{"formula": "a-Si–Al–O–N (30.2 at.% Si, 8 at.% Al, 40.1 at.% O and 21.6 at.% N)", "xc": "r2SCAN meta-GGA", "remark": "a learned potential made the glass", "E_form [eV/atom]": -2.195}
{"formula": "a-GeSbTe (atomic ratio Ge:Sb:Te = 17:17:66)", "xc": "r²SCAN+D3", "remark": "a learned potential made the glass", "E_form [eV/atom]": 0.023}
{"formula": "a-Si–Al–Ti–O (22.7 at.% Si, 9.4 at.% Al, 2.8 at.% Ti and 65.1 at.% O)", "xc": "r2SCAN meta-GGA", "remark": "a learned potential made the glass", "E_form [eV/atom]": -2.966}
{"formula": "a-Si–La–Mg–O (18.5 at.% Si, 15.2 at.% La, 3.3 at.% Mg and 63 at.% O)", "xc": "r2SCAN meta-GGA", "remark": "a learned potential made the glass", "E_form [eV/atom]": -3.292}
{"formula": "a-AsSbTe (atomic ratio As:Sb:Te = 6:17:77)", "xc": "r²SCAN+D3", "remark": "a learned potential made the glass", "E_form [eV/atom]": 0.052}
{"formula": "a-Si–Ta–O–N (30 at.% Si, 5.3 at.% Ta, 47.9 at.% O and 16.8 at.% N)", "xc": "r2SCAN meta-GGA", "remark": "a learned potential made the glass", "E_form [eV/atom]": -2.331}
{"formula": "a-Si–Al–Ti–O (21.4 at.% Si, 10.2 at.% Al, 3.5 at.% Ti and 65 at.% O)", "xc": "r2SCAN meta-GGA", "remark": "a learned potential made the glass", "E_form [eV/atom]": -2.969}
{"formula": "a-Si–Al–Ti–O–N (29.9 at.% Si, 5.2 at.% Al, 2.2 at.% Ti, 43.9 at.% O and 18.8 at.% N)", "xc": "r2SCAN meta-GGA", "remark": "a learned potential made the glass", "E_form [eV/atom]": -2.304}